α-cristobalite SiO2(101) at a hydroxyl coverage of 4.9 nm⁻² (one OH per silanol Si), reaction O-Al(iBu)2* + NH3 → O-Al(iBu)(NH2)* + isobutane (co-reactant's ligand exchange; following O-H* + Al(iBu)3 → O-Al(iBu)2* + isobutane; the grafted Al is bonded to one O and one OH of the surface), 1.63 nm² cell; transition-state theory on HSE06-D3(BJ)//r2SCAN+rVV10 (remark: r2SCAN+rVV10 missed its lab check on barriers; a barrierless path may exist); log10 of the barrier-crossing rate in s⁻¹ per vacant site from the gas phase at 300 °C and 1 Torr 4.2; log10 of the barrier-crossing rate in s⁻¹ per vacant site from the gas phase at 400 °C and 1 Torr 3.9; lg(k/s⁻¹) for passage over the barrier from the adsorbed state at 100 °C 0.9; lg(k/s⁻¹) for passage over the barrier from the adsorbed state at 200 °C 3.4; lg(k/s⁻¹) for passage over the barrier from the adsorbed state at 300 °C 5.0; lg(k/s⁻¹) for passage over the barrier from the adsorbed state at 400 °C 6.1
surface reaction SiF2CH3* → CH3* + SiF2* on tetragonal MoSi2(110) (Mo/Si termination); r2SCAN+rVV10//rev-vdW-DF2 (remark: the same calculation in rev-vdW-DF2 missed its lab check); barrier height from the adsorbed reactant to the transition state 0.97 eV
amorphous In-Ga-Zn oxide (In:Ga:Zn = 3:2:1), O atom (bonded to 2 In and 1 Ga at 1.84 to 2.10 Å), defect-free, quenched sample 4; r2SCAN with semicore states (remark: such values missed their lab check; a learned potential made the glass; the sign means little, as η is near 1); NQCC C_Q for ¹⁷O 4.52 MHz
GaN(0001) with F at three quarters of a monolayer relative to the top Ga layer, ligand transfer F* + SiCl2(CH3)2 → Cl* + SiFCl(CH3)2, which hands Cl to a top Ga atom (originally bonded to 3 N and 3 F), 1.40 nm² cell; transition-state theory on r2SCAN+rVV10 (remark: this method missed its lab check on barriers; a higher saddle may lie on the way; other bonds change too; the polar slab has an unscreened field; the products lie above the transition state); lg(k/s⁻¹) at 150 °C, reactant already adsorbed 7.7; lg(k/s⁻¹) at 250 °C, reactant already adsorbed 8.7; lg(k/s⁻¹) at 350 °C, reactant already adsorbed 9.3
reaction Al(iPr-amd)(CH3)* → Al(CH3)* + iPr-amd* on Co(0001), iPr-amd: N,N'-diisopropylacetamidinate; harmonic transition-state theory on RPBE//rev-vdW-DF2; log10 of the forward rate coefficient in s⁻¹ at 200 °C 2.5; log10 of the forward rate coefficient in s⁻¹ at 300 °C 4.2; log10 of the forward rate coefficient in s⁻¹ at 400 °C 5.4; common logarithm of the rate constant of the back reaction in s⁻¹ per site, at 300 °C and unit coverages 7.2
Mo in fcc Rh: grain-boundary diffusion, Σ9 (221)[1-10] symmetric tilt; PBEsol (remark: the same calculation in r2SCAN missed its lab check); solute segregation energy from the preferred site in bulk rhodium (negative for binding) -0.17 eV
a-InGaZnO (In:Ga:Zn = 1:1:4), hydroxyl's O at interstitial H (charge -1; with two electrons trapped on metals); r2SCAN ΔSCF (remark: a learned potential made the glass; without the cell's charged background, about 0.2 eV higher per unit of positive charge; most sites may ionize in a larger cell; some sites aren't minima in HSE06; some sites include a lasting rearrangement of the glass; most sites are probably less stable than at charge +1); mean shift in O 1s core-electron binding energy (ΔCEBE) across 26 sites, measured from the oxygen average in the defect-free film 1.06 eV; O 1s BE shift vs. the defect-free film's O mean (lowest of 26 sites) 0.25 eV; highest O 1s core-level shift among 26 sites, relative to the mean O 1s binding energy of the defect-free film 2.29 eV; ΔBE(O 1s) vs. the defect-free film's O mean, avg. of the 5 sites bonded to 1 Ga + 2 Zn 1.35 eV; ΔBE(O 1s) vs. the defect-free film's O mean, avg. of the 3 sites bonded to 1 In + 1 Zn 0.66 eV; ΔBE(O 1s) vs. the defect-free film's O mean, avg. of the 4 sites bonded to 1 In + 2 Zn 0.71 eV
N replacing O near the interface of an amorphous Al2O3 layer on amorphous InGaZnO4, 2.7 Å into the amorphous InGaZnO4 from interface 2, at a site bonded to 1 Ga + 2 In + 1 Zn; r2SCAN (remark: one site in one model; one charge is only metastable; the glass itself may hold the carrier; the defect moves or rebonds away from this site; a nearby site is lower; a lower state of another sort isn't counted; includes a wider rearrangement of the stack; not converged with the cell's size; an unsure charge correction; the same calculation in HSE06 missed its lab check); +4/+3 CTL referenced to the VBM of amorphous InGaZnO4 1.76 eV
bare Cu2O(111), surface Cu atom (bonded to O, and to O of the adsorbate; 0.5 Å below the adsorbate-free surface's top heavy atom; one of 2 alike) beside reacted 2,2,6,6-tetramethyl-3,5-heptanedione (enol) (split into C11H19O2 (on Cu) and H (on O)), coverage 0.81 per nm²; HSE06 ΔSCF on r2SCAN+rVV10 geometries (remark: its lab check passed, but had no case like this; another termination may be more stable; the surface is metastable, as it has a lower form; includes a rearrangement of the slab; other products may be lower; less sure for a transition metal in a compound); ΔBE(Cu 2p3/2) vs. the substrate peak 0.23 eV
excess In atom in non-crystalline Ru46W28N26, relaxed from the largest voids, mean over sites; RPBE on r2SCAN geometries (remark: not checked against measurements; a learned potential made the glass; an estimate, as the glass settled further at some sites); solution energy relative to bulk In 1.08 eV
zinc-blende GaAs in F-43m, interstitial H neighboring a missing Ga atom, in its lowest form at each charge; DD-r2SCAN; minimum eigenvalue of the elastic dipole tensor P(q = -1), electron chemical potential at the VBM (positive for a defect that expands the host) -6.2 eV; intermediate principal component of the defect elastic dipole in charge state -1, Fermi energy at the valence-band maximum, positive for a defect that expands the host -2.0 eV; elastic dipole tensor, max. principal value (q = -1, E_F at VBM, > 0 for expansion) -0.7 eV
amorphous indium-gallium oxide (1:1 In:Ga), O atom (bonded to 1 In and 2 Ga at 1.83 to 2.02 Å), defect-free, quenched sample 7; r2SCAN with semicore states (remark: such values missed their lab check; a learned potential made the glass); NQCC C_Q for ¹⁷O 5.19 MHz
aqueous-phase Si–H scission by HF2⁻ in the Si(SiH3)3-H cluster model of Si, 6 further explicit waters, etchant at 1 mol/L, an alternative to the lowest path found, direct path with no adduct; LC-ωPBE-D3(BJ)/SMD//B3LYP-D4 (remark: this method missed its lab check); largest free energy barrier at 25 °C measured from the reactants or any preceding minimum 103.0 kJ mol⁻¹
interstitial H at the Σ5 (210)[001] symmetric tilt grain boundary in fcc Cu, one H atom per 0.14 nm² of boundary, pulled along its normal at 0 K with the lateral lattice held, 30-site bicrystal 3.6 Å across at its narrowest with boundaries 12 Å apart; r2SCAN (remark: not checked against measurements; usually a few % past an instability); ideal tensile strength (ITS, max. normal stress) 14.0 GPa
GaSb-I, O replacing Sb, net spin 0 μB at charge +1 and 1 μB at charge 0; HSE06 (remark: one charge is never the lowest (negative U)); (+1/0) charge transition level above the VBM 0.54 eV; (+1/0) charge transition level below the CBM 0.23 eV
(100) silicon with a 2×1 dimer reconstruction and every dimer atom singly H-terminated, etch step (*Si)2(*SiH)SiH + Br(g) → (*Si)2(*SiH)Si• + HBr(g) (Br• taking H), 1.18 nm² cell; r2SCAN+rVV10 (remark: not checked against measurements; the product is barely a minimum); E_des of the gaseous product 0.30 eV